First-principles data

ZrCl, two-dimensional (2D) nanosheet
functional: WC
work function: 3.87 eV

Rb2SbCl6(111) slab (#225), film 5.8 angstroms in thickness
functional: r2SCAN
mean distance to the nearest neighbour: 2.720 Å
distance between the film's outermost nuclei: 2.865 Å
shortest distance between two atoms: 2.526 Å

TiTaNbC3 (#107), neutral missing C atom (v(C)) (next to 1 Nb, 4 Ta and 1 Ti), 30-atom simulation cell
functional: r2SCAN
mean outward shift of the defect site's first shell of neighbours: 0.086 Å
largest shift of a host atom: 0.100 Å

CuGaS2 (#156)
functional: PBEsol
lattice constant a: 3.731 Å
lattice constant c: 6.137 Å
density: 4.430 g/cm³
experiment: CuGaS2 (gallite, I-42d): density = 4.35 g/cm³ (calculated from X-ray cell)

monoclinic Li2ZrO3 (#15), Pb-on-Li substitution (Pb(Li)) (site 2 of 2), 1 of 12 replaced
functional: PET-OMat-S (machine-learned potential)
substitution energy: 5.19 eV

GeSSe (#156), two-dimensional (2D) nanosheet, 2 layers thick
functional: HSE06
remark: doubtful
ionization potential: 6.51 eV

beta-NaS, P-on-S substitution (P(S)), 1 of 16 replaced
functional: r2SCAN
remark: doubtful: it includes the strain energy of another functional's geometry
substitution energy: 1.90 eV

WO2 (#63), neutral missing W atom (v(W)), 24-atom simulation cell
functional: PBEsol
mean outward shift of the defect site's first shell of neighbours: 0.250 Å
largest shift of a host atom: 0.325 Å

Si3H (#164), two-dimensional (2D) nanosheet, 2 layers thick
functional: HSE06@PBE
theoretical band gap: 1.50 eV

La5Sn3I (P63/mcm)
functional: r2SCAN
theoretical band gap: 0.00 eV

stannite-type Cu2CdSnTe4, neutral missing Cu atom (v(Cu)), 32-site supercell, all Δμ = 0 relative to the elemental phases
functional: r2SCAN
formation energy: 0.43 eV

H-LaBO3
functional: HSE06
theoretical smallest direct gap: 6.436 eV

chalcostibite CuSbS2
functional: PBE
formation energy: -0.25 eV per atom
experiment: formation enthalpy = -119 kJ/mol (298 K, EMF)

wurtzite ZnTe(10-10) slab (#186), film 14.8 angstroms in thickness
functional: PBEsol
mean distance to the nearest neighbour: 2.593 Å
distance between the film's outermost nuclei: 12.81 Å
shortest distance between two atoms: 2.516 Å

CsCl-type KCl
functional: PBE0@PBE
theoretical smallest direct gap: 7.344 eV
experiment: KCl (rocksalt, Fm-3m): band gap = 8.6 eV (80 K, direct, Γ15(3/2)-Γ1 interband threshold, optical absorption)

Nb3AsP2 (Imm2)
functional: PBE
theoretical band gap: 0.00 eV

beta-Sn (I41/amd), Al substituting for Sn, 12.5% Al
functional: PBE
lattice constant a: 5.860 Å
lattice constant c: 3.164 Å
mean distance from the doped site to its 6 nearest neighbours: 2.966 Å
change in volume per atom: -4.376 %

Hf2ZrSe6 (#148)
functional: PBE+D3(BJ)
lattice constant a: 6.449 Å
lattice constant c: 18.21 Å
density: 7.001 g/cm³
mean distance to the nearest neighbour: 2.671 Å
mean spacing of the layers: 6.071 Å

NaBiS2(010) slab (#43), film 8.7 angstroms in thickness
functional: HSE06@PBE
electron affinity: 3.70 eV

ordered Cd0.75Hg0.25Se (#215)
functional: Stillinger-Weber (force field)
shear modulus (Hill average): 27.80 GPa
Young's modulus (Hill average): 70.99 GPa
energy of mixing from HgSe and CdSe in the F-43m structure: 0.082 meV/atom
Poisson's ratio (Hill average): 0.277
longitudinal speed of sound in a polycrystal: 3.760 km/s
transverse speed of sound in a polycrystal: 2.088 km/s

beta-Ge3N4(0001) slab, film 4.7 angstroms in thickness
functional: r2SCAN
electron affinity: 5.57 eV

ordered K0.5Na2.5SbO4 (#3)
functional: MACE-MPA-0+D3(BJ) (machine-learned potential)
bulk modulus: 71 GPa

ZrTi2N3 (#139), neutral interstitial H atom (H(i)), 30-atom simulation cell
functional: PBEsol
density of states within about 0.4 eV of the Fermi level: 0.385 states/eV per atom

Ru3Al(010) slab (#71), film 6.5 angstroms in thickness
functional: PBEsol
surface energy: 2.33 J/m²

ordered FeSn0.25Si0.75 (#146)
functional: PBE
volume: 12.6 Å³ per atom

β-FeB(001) slab (#62), film 6.0 angstroms in thickness
functional: PBE
work function: 4.65 eV
experiment: FeB (Pnma): work function = 3.6 eV

rutile TiO2(110) slab (#136), film 9.7 angstroms in thickness
functional: LDA
surface energy: 1.12 J/m²
experiment: TiO2 (rutile, P42/mnm): mean surface energy = 2.2 J/m² (anhydrous surface)

Al2CO(11-20) slab (#187), film 6.9 angstroms in thickness
functional: PBEsol
electron affinity: 3.00 eV

orthorhombic tridymite (SiO2) (#20), (110) facet, film 13.2 angstroms in thickness
functional: BLYP
ionization potential: 6.26 eV
experiment: SiO2 (amorphous): ionisation energy = 9.4 eV

CoMnCTe (#31), P-on-C substitution (P(C)), 1 of 8 replaced
functional: PBEsol
lattice constant a: 2.984 Å
lattice constant b: 6.857 Å
lattice constant c: 5.416 Å
mean distance from the doped site to its 5 nearest neighbours: 2.303 Å
change in volume per atom: 1.834 %

Mn2CdSi (#123)
functional: PBEsol
lowest optical phonon at the zone centre (negative if imaginary): 114.6 cm⁻¹

hcp Mg (P63/mmc)
functional: rSCAN
remark: doubtful
mean Fermi velocity: 9.226 10⁵ m/s